ScInS2 (P6_3/mmc) by PBEsol => G_Hill 33.22 GPa, Hill-averaged Young's modulus 82.77 GPa, C11 95.90 GPa, C12 29.10 GPa, C13 30.50 GPa
Ba2OsBiO6 (R-3), at 1.5 GPa by HSE06 (remark: not the ground state) => lattice parameter a 6.005 Å, cell parameter along the c axis 14.51 Å, theoretical density 8.462 g/cm^3, average nearest-neighbor distance 2.151 Å, shortest center-to-vertex distance in the Bi coordination polyhedron 2.301 Å, maximum first-shell Bi–neighbour separation r_max 2.301 Å
NbCrCo (Imma), at 3 GPa by r²SCAN => V/N 12.9 Å³/atom
GaOF (R3m), at 6 GPa by HSE06+D3 => V/N 10.5 Å³/atom
SrYAu2Ga2 (P-3m1) by PET-OMat-S (machine-learned potential) => C44 20.25 GPa, Hill-averaged Poisson ratio 0.294, longitudinal sound speed in the polycrystalline material 3.438 km/s, polycrystalline transverse sound velocity 1.856 km/s, Debye temperature from elastic constants 215.7 K
Be2CuAlS4 (I-42m) by PBEsol => bulk modulus B_0 94 GPa
Zn5S4Te (I-4m2) by PBEsol+D3(BJ) (remark: doubtful: it includes the strain energy of another functional's geometry) => formation enthalpy -0.62 eV/atom
C49 hafnium digermanide, +2% uniaxial strain along [001] by MACE-MPA-0 (machine-learned potential) => strain energy per atom 3.642 meV atom⁻¹, longitudinal stress in uniaxial tension (+) or compression (−) 3.254 GPa
CaV2Ga4 (I4/mmm) by r²SCAN => phonon contribution to the basal-plane electrical resistivity at 300 K 39.26 uOhm cm, phonon-limited resistivity along the c axis at 300 K 26.40 uOhm cm, EPC constant λ 0.298, electronic mean free path ℓ at 300 K 5.747 nm
ZnAl2SeTe3 (P1), -2.25% uniaxial strain along [001] by r²SCAN => ε_s 9.4
MnCoPtAu (Pmmm) by PBEsol+DMFT (remark: not the ground state) => largest lasting magnetic moment of any d shell in the paramagnetic regime 3.986 Bohr magnetons, largest instantaneous d-shell moment m_inst 4.073 Bohr magnetons
Y3Co2Ga (P4/mmm), -1.5% biaxial strain in the (001) plane by r²SCAN => strain along the (001) plane normal 1.063 %
Mg2CuGaS4 (I-42m) by PET-OMAD-S (machine-learned potential) => C44 30.03 GPa, Hill-averaged Poisson ratio 0.341, longitudinal sound speed in the polycrystalline material 5.615 km/s, polycrystalline transverse sound velocity 2.755 km/s, Debye temperature from elastic constants 337.7 K
Mg4NbS5 (I4/m) by MACE-MPA-0 (machine-learned potential) => V/N 17.5 Å³/atom
TaZr3C4 (Pm-3m), on the lattice of TaTi3C4 by HSE06 => mean density of states in a window of roughly ±0.2 eV centred on E_F 0.163 states/eV per atom
In4GaAs3Sb2 (R3m) by HSE12s => V/N 29.9 Å³/atom
MnNi5 (Cmmm) by r²SCAN => theoretical density 8.798 g/cm^3, average nearest-neighbor distance 2.465 Å, lattice parameter a 3.527 Å, b lattice parameter 10.57 Å, cell parameter along the c axis 3.528 Å, average distance from the Mn site to its 12 nearest neighbors 2.505 Å
delafossite copper aluminum dioxide (R-3m), +1% biaxial strain in the (10-10) plane by PBEsol => strain energy per atom 2.733 meV atom⁻¹, average in-plane stress (σ_xx + σ_yy)/2 (tensile > 0) 4.641 GPa
Zn4HgS5 (R3m) by DD-RSH-CAM => calculated lowest direct bandgap 2.386 eV
CaHN (I4mm) by DD-RSH-CAM => calculated electronic band gap 4.33 eV
Hf3TiPd2 (P4mm) by HSE12s (remark: without LO-TO splitting) => highest phonon wavenumber at q = 0 (without LO–TO splitting) 262 cm^-1
VAu5 (P2/m), +1.5% biaxial strain in the (001) plane by r²SCAN => mean density of states in a window of roughly ±0.4 eV centred on E_F 0.467 states/eV per atom, ω_max(Γ) of the simulation cell 186.5 cm^-1, largest local spin magnetic moment μ_spin 2.668 Bohr magnetons, strain energy per atom 2.318 meV atom⁻¹, average in-plane stress (σ_xx + σ_yy)/2 (tensile > 0) 1.443 GPa
Ti3AuN (Pm-3m) by r2SCAN+D3(BJ)-ATM => calculated electronic band gap 0.00 eV
Ca2H2O2ClBr (P3m1) by PBEsol => formation enthalpy -2.16 eV/atom